When SnPbSe2 [R-3m] is calculated with MACE-MPA-0 (machine-learned potential), the ΔEf is -0.5 eV atom⁻¹.